Simulation summary

| formula | system | functional | remark | fraction of the 2DHG in layer 1 from the bottom at sheet density ps = 3×10¹³ cm⁻² | fraction of the 2DHG in layer 2 from the bottom at sheet density ps = 3×10¹³ cm⁻² | fraction of the 2DHG in layer 1 from the bottom at sheet density ps = 1×10¹³ cm⁻² | fraction of the 2DHG in layer 2 from the bottom at sheet density ps = 1×10¹³ cm⁻² | fraction of the 2DHG in layer 1 from the bottom at sheet density ps = 0.3×10¹³ cm⁻² | fraction of the 2DHG in layer 2 from the bottom at sheet density ps = 0.3×10¹³ cm⁻² |
|---|---|---|---|---|---|---|---|---|---|
| SeMoS/SMoSe bilayer of Janus MoSSe in the AbA BcB configuration | notation starts at the bottom, capitals mark anions, charge added by symmetric dual gating, carriers thermalized at 300 K, structure kept fixed | r2SCAN+rVV10 | not checked against measurements | 0.47 | 0.53 | 0.47 | 0.53 | 0.47 | 0.53 |